First-principles data

compound & symmetry & case & functional & remark & result \\
\hline
orthorhombic Ni2Si (nickel silicide) & Pnma, #62 & Mo diffusing by the vacancy mechanism, on Ni's site, paired with a vacancy of Ni, axes b < a < c & PBEsol on r2SCAN geometries & not checked against measurements & solute–vacancy binding energy (positive = attractive) 0.17 eV \\
HfZrO4 & Pc & Al on Zr's site next to interstitial H, net spin 1 μB at charge -1 and 0 μB at charge -2, in a metastable form at charge -1 & HISS + one-dimensional multiphonon theory with HSE06 coupling & one charge is never the lowest (negative U); such values missed their lab check badly, and real capture can be far faster & direct MPE electron capture cross section at 300 K (initial charge -1) 2e-17 cm² \\
TS1 for aqueous HCl cleavage of the Ti-N bond in TiF3-NHTi(OH)3, a cluster for the oxidised Ti nitride surface & - & 3 further explicit waters, etchant at 1 mol/L, its parts already together, a path on which the metal first binds the new group; at this point: Ti-Cl forms & ωB97M-V/SMD//B3LYP-D4 & - & Ti-N WBO (bond to leaving group) 0.40; intrinsic atomic orbital (IAO) charge on the Ti center 1.61 e; leaving-nitrogen IAO charge -0.92 e; bond order (Wiberg) of the nascent Ti–Cl bond 0.21 \\
amorphous Ga-Zn oxide (Ga:Zn = 1:2) & - & O atom (bonded to 1 Ga and 3 Zn; 2.77 Å from the defect) at an O vacancy holding one H (charge -1; as H on metal; the missing O was bonded to 1 Ga and 2 Zn; nearest metals Zn at 1.5 Å, Ga at 1.6 Å, Zn at 1.9 Å, Ga at 3.2 Å and Zn at 3.2 Å) & r²SCAN & not checked against measurements; a learned potential made the glass; metals trap two of the electrons, and in HSE06 such forms are almost never as stable as charge +1; without the cell's charged background, about 0.2 eV higher per unit of positive charge; with the core hole its sign may differ & initial-state O 1s core-level binding energy shift relative to the O average in the defect-free film 0.02 eV; O 1s BE shift (initial state only, same atom, defective minus pristine) -0.07 eV \\
α-AlF3(01-12) at its sixfold site & - & reaction Al* + F* + iPrOH(g) → Al(OiPr)* + HF(g) at a top Al atom (originally bonded to 6 F), 1.92 nm² cell & HSE06-D3(BJ)//r2SCAN+rVV10 & not checked against measurements & energy change on ligand uptake -0.05 eV \\
fluorine-terminated m-HfO2(001) with a bridging F density of 7.6 nm⁻² & - & surface Hf atom (bonded to 4 O and 2 F, and to O of the adsorbate; 1.0 Å below the adsorbate-free surface's top heavy atom) beside intact adsorbed H2O2, coverage 0.95 per nm² & r2SCAN on r2SCAN+rVV10 geometries & one of several forms of this termination; the surface is metastable, as it has a lower form & ground-state Bader charge of Hf 2.66 e; Hf Bader charge (core-hole state, incl. hole charge) 2.83 e \\
amorphous gallium zinc oxide with an atomic Ga:Zn ratio of 2:1 & - & Ga atom (bonded to 4 O; 3.49 Å from the defect) at an O vacancy (charge 0; the missing O was bonded to 3 Ga; nearest metals Ga at 1.4 Å, Ga at 1.9 Å, Ga at 2.7 Å, Zn at 3.2 Å and Ga at 3.5 Å) & r²SCAN & not checked against measurements; a learned potential made the glass; with the core hole its sign may differ & initial-state Ga 1s core-level binding energy shift relative to the Ga average in the defect-free film 0.27 eV; Ga 1s BE shift (initial state only, same atom, defective minus pristine) 0.14 eV \\
cubic NbC (niobium carbide) & Fm-3m, #225 & Ni interstitial & PBEsol on r2SCAN geometries & not checked against measurements; the ideal crystal is unstable in this method & heat of solution of Ni from bulk nickel 3.83 eV \\
4H-SiC & P63mc & S on C's site next to a vacancy of C, on the hexagonal site of C and the hexagonal site of C, net spin 1 μB at charge +1 and 0 μB at charge 0 & HISS & such barriers missed their lab check, and real ones can be far lower & classical electron capture barrier at charge +1 from the configuration coordinate diagram 0.71 eV; Marcus electron-capture barrier, q = +1 0.48 eV; classical barrier to hole trapping by the defect in charge state 0, from configuration-coordinate curves 2.30 eV; nonradiative hole capture barrier in the Marcus approximation, charge state 0 before capture 0.76 eV \\
H2O2(ad) → 2 OH(ad) on Ir(111) (CO precoverage: 7.8 nm⁻²) & - & 1.03 nm² cell & r2SCAN+rVV10//rev-vdW-DF2 & the same calculation in rev-vdW-DF2 missed its lab check on clean surfaces' barriers; the layer rearranges into a higher form than its reference, and a lower one may exist; any barrier to entering the layer is left out & ETS relative to the gas-phase reactant -0.54 eV \\
GaP (space group F-43m) doped with 7.7×10²⁰ cm⁻³ Ge occupying 3.12% of the P sublattice & - & periodic array of neutral dopants, at the undoped r2SCAN lattice, no spin-orbit coupling & LAK on r2SCAN geometries & the same calculation in HSE06 missed its lab check & optical m* (undoped host, RBA, same hole density p) 0.486 m₀; unscreened Drude plasma frequency of the pure host with equivalent rigid-band hole doping 1.48 eV \\
amorphous indium gallium oxide with an atomic In:Ga ratio of 1:1 & - & O atom (bonded to 1 In and 2 Ga; 3.99 Å from the defect) at an O vacancy with one H 3.7 Å away (charge -1; as H on metal; the missing O was bonded to 1 In and 2 Ga; the metals nearest to the vacant site are In at 1.5 Å, In at 2.0 Å, In at 2.4 Å, In at 3.3 Å and Ga at 3.3 Å) & LAK on r2SCAN geometries & such values missed their lab check; a learned potential made the glass; it may ionize in a larger cell; metals trap two of the electrons, and in HSE06 such forms are almost never as stable as charge +1 & ¹⁷O quadrupolar coupling constant C_Q 3.36 MHz \\
clean InP(110) surface with an adsorbed Bi_5 cluster & - & unreacted with the surface & GGA-PBEsol & the same calculation in r2SCAN+rVV10 missed its lab check; may include a change of the surface itself & energy difference between heaped or upright and flat-lying structures (former minus latter) 0.01 eV \\
Ar impurity at the fcc-Cu Σ13(320)[001] STGB & - & one solute atom per 0.69 nm² & r²SCAN & this method missed its lab check & impurity segregation energy from substitutional solution in bulk copper, energetically most favourable site (negative if bound) -1.61 eV \\
surface step Al(CH3)2* → Al(CH3)* + CH3* on Al-terminated ZrAl3(110) with the D0₂₃ structure & - & - & r2SCAN+rVV10//rev-vdW-DF2 & this method puts whole depositions too far uphill & reaction energy with each species adsorbed separately -0.11 eV \\
gas-phase oxidative addition Ir(EtCp) + Cl2 → Ir(EtCp)Cl2 & - & - & ωB97M-V//ωB97X-D3(BJ) & this method missed its lab check on transition metals' reaction enthalpies; strong spin-orbit coupling is left out & ΔH_rxn at 298 K -584.9 kJ mol⁻¹; molar Gibbs energy change on reaction at 100 °C and a pressure of 1 bar -519.7 kJ mol⁻¹; molar Gibbs energy change on reaction at 200 °C and a pressure of 1 bar -501.7 kJ mol⁻¹; molar Gibbs energy change on reaction at 300 °C and a pressure of 1 bar -483.7 kJ mol⁻¹; molar Gibbs energy change on reaction at 400 °C and a pressure of 1 bar -465.7 kJ mol⁻¹ \\
aqueous cleavage of the Si-H bond of Si-H at a corner of a ten-atom cage cut from silicon and capped with H, as on a (111) face (a cluster model of silicon) by NH2O⁻ & - & 3 further explicit waters, etchant at 1 mol/L, an alternative to the lowest path found, associative path & LC-ωPBE-D3(BJ)/SMD//B3LYP-D4 & this method missed its lab check & Gibbs free energy barrier at 25 °C (largest rise from the reactants or any preceding minimum) 122.1 kJ mol⁻¹ \\
pristine (10-10)-oriented slab of wurtzite-phase ZnO & - & N atom (in FN; bonded to F, and to O of the surface) of reacted NF3 (split into FN (on O) and 2 × F (on Zn)), coverage 0.75 per nm² & PBEsol ΔSCF on r2SCAN+rVV10 geometries & its lab check passed, but had no case like this; other products may be lower; less sure, as electrons probably drifted into a level that the hole pulls down; functionals disagree widely & BE(N 1s) relative to E_vac of the surface prior to adsorption (single-line experimental calibration) 407.60 eV \\
a-Si2N2O (1.7 NH2 nm⁻², 3.4 OH nm⁻², 3.4 NH nm⁻²) & - & etch step (*N)(*O)2Si(NH2) + HCl(g) → (*N)(*O)2SiCl + NH3(g) (HCl replacing NH2), at the Si that starts bonded to O at 1.63, O at 1.64, N at 1.71 and N at 1.72 Å, whose 1.71 Å bond breaks, 1.18 nm² cell & RPBE//r2SCAN+rVV10 & not checked against measurements; its edge-sharing tetrahedra may be unusually reactive; one patch of a glass that a learned potential made; one site of one small amorphous model; the surface is metastable, as it has a lower form & E_rxn (non-interacting products minus non-interacting reactants) -0.43 eV; reaction energy from separated reactants to adsorbed products -0.61 eV; desorption energy of the gas-phase product 0.18 eV \\
Hf-doped α-Ga2O3 (R-3c) with 6.25% of the Ga sites substituted (2.6×10²¹ cm⁻³) & - & periodic array of neutral dopants, at the undoped r2SCAN lattice, no spin-orbit coupling & HSE06 on r2SCAN geometries & this method missed its lab check & εF − εv 6.441 eV; electron effective mass from the plasma frequency 0.525 m₀; unscreened plasma frequency 2.61 eV \\
amorphous In-Ga-Zn oxide (In:Ga:Zn = 1:1:2) & - & Ga atom (bonded to 4 O; 3.34 Å from the defect) at an O vacancy (charge +2; the missing O was bonded to 4 Zn; nearest metals Zn at 2.2 Å, Zn at 2.5 Å, Zn at 2.6 Å, Ga at 3.3 Å and Ga at 3.6 Å) & LAK on r2SCAN geometries & such values missed their lab check; a learned potential made the glass & NQCC C_Q for Ga-71 18.6 MHz \\
cubic BN & F-43m, #216 & B vacancy complexed with a H interstitial, charge 0, spin 1, about C3v symmetry, nucleus: N with 4 B at 1.56 to 1.58 Å, 2.45 Å from the atom with the most spin, mean of 3 alike & DD-PBE0 on HSE06 geometries & - & ¹⁴N Fermi contact hyperfine constant 2.65 MHz; nitrogen-14 anisotropic hyperfine parameter (A∥ − a)/2 1.10 MHz; CQ(¹⁴N) 0.15 MHz; spin density integrated over the atom's Voronoi cell 0.033 electrons \\
gas-phase insertion NbH3Cp2 + SiCl2 → NbH2(SiHCl2)Cp2 & - & - & PW6B95-D3(BJ)//ωB97X-D3(BJ) & the same calculation in ωB97M-V missed its lab check on transition metals' reaction enthalpies & ΔH_rxn at 298 K -232.1 kJ mol⁻¹ \\
zero-bias junction of w-Ga0.67Sc0.33N(0001) with Ti-terminated TiC(111) on both sides & - & 8 cation planes thick, ordered alloy with zigzag chains of the rarer cation, rock-salt TiC strained to fit the film, single domain & RPBE on r2SCAN+rVV10 geometries & not checked against measurements; the electrode is strained by up to 6.3%; an interface reacted; rough, as the potential in the film isn't linear & out-of-plane electric field in the film (negative when opposite to the polarization) -2.6 MV/cm \\
quartz (SiO2) & P3221, #154 & Zr incorporated on the Si sublattice complexed with the O self-interstitial, net spin 1 μB at charge -1 and 0 μB at charge -2, in a metastable form at charge -1 & r²SCAN & - & generalized coordinate change ΔQ, charge states -1/-2 3.75 amu^½ Å; maximum atomic displacement between charge states -1 and -2 0.52 Å \\
AlN (P63mc) at a doping level of 3.0×10²¹ cm⁻³ (6.25% substitution of Al by C) & - & periodic array of neutral dopants, at the undoped r2SCAN lattice, site symmetry m, no spin-orbit coupling & TASK on r2SCAN geometries & not checked against measurements & mean energy of the minority-spin C p level in the conduction band (above the valence band edge) 5.89 eV; bottom of the minority-spin C p level in the conduction band (above the valence band edge) 5.60 eV; top of the minority-spin C p level in the conduction band (above the valence band edge) 6.06 eV; filling of the minority-spin C p level in the conduction band 0.0 %; share on C of the minority-spin C p level in the conduction band 50 % \\
a-InGaZnO4 surface at a coverage of 6.9 OH/nm² & - & band of the symmetric C-H stretch of CH3 bonded to C (3 modes per cell) at the reacting site before the step O-H* + O-SiH2(NHtBu)* → (O)2SiH2* + tBuNH2 (earlier: SiH2(NHtBu)2 binds at O-H and loses NHtBu as tBuNH2), 1.2 nm² cell & r2SCAN+rVV10 & not checked against measurements; one small patch, and a learned potential made the glass & IR intensity per cell with the field normal to the surface 11 km/mol \\
bare Pt(111) & - & adsorbed product of the step MoOCl4 → MoOCl3* + Cl*, coverage 0.94 per nm² & r2SCAN on r2SCAN+rVV10 geometries & the program warned about the relaxation's electronic state; the product may have lower forms & work function after adsorption 5.95 eV \\
free-standing brookite TiO2(111) slab with 4 cation layers & - & indexed on a 9.2 × 5.4 × 5.1 Å cell, with 4 HF taken up on each face per 74 Å² cell & PBEsol on r2SCAN+rVV10 geometries & not checked against measurements; sensitive to the arrangement of H & magnitude of the vacuum-level step across the film 0.01 eV \\
clean GaP(110) & - & reaction Be (adatom) + Ga (top layer) → Be (top layer) + Ga (adatom) (an adatom's exchange into the top layer), 1.25 nm² cell & HSE06-D3(BJ)//r2SCAN+rVV10 & not checked against measurements & reaction energy (negative = exothermic) -1.36 eV \\
amorphous phase of In-Ga-Zn-O with 2:1:1 cation stoichiometry & - & H atom (neighbours In at 2.01 Å (which has 5 O), In at 2.25 Å (4 O), In at 2.28 Å (4 O); nearest O at 2.65 and 2.74 Å) at an O vacancy holding one H (charge 0; as H on metal; the missing O was bonded to 3 In and 1 Zn; nearest metals In at 2.0 Å, In at 2.1 Å, In at 2.4 Å, Zn at 2.5 Å and Zn at 3.5 Å) & HSE06 on r2SCAN geometries & not checked against measurements; a learned potential made the glass; it may ionize in a larger cell; this form is never the stable one in HSE06 & ¹H Fermi contact hyperfine coupling 161 MHz; principal hyperfine parameter Aii of ¹H (smallest in magnitude) 154 MHz; intermediate-magnitude principal value of the ¹H hyperfine tensor 155 MHz; A_max(¹H) (hyperfine principal value of largest magnitude) 173 MHz \\
Sn-O bond breaking by HF(aq) in SnO2 modeled as a Sn(OH)3-OSn(OH)3 cluster & - & 1 further explicit water, etchant at 1 mol/L, a path on which the metal first binds the new group & ωB97M-V/SMD//B3LYP-D4 & this method missed its lab check; includes the metal's uptake of water; the metal may hold too few waters; forms with a further bridge, which can be much lower, were left out & Gibbs free energy of the product complex relative to the separated reactants at 25 °C -33.7 kJ mol⁻¹ \\